Computed values

zinc-blende GaAs in F-43m, Zn on Ga's site, charge -1, atom: As with 3 Ga at 2.43 Å and 1 Zn at 2.44 Å, 2.4 Å from the defect | HSE06 ΔSCF on r2SCAN geometries (remark: such values missed their lab check; one k-point can split like atoms by about 0.3 eV) | As 3d BE shift vs. pristine crystal: -0.54 eV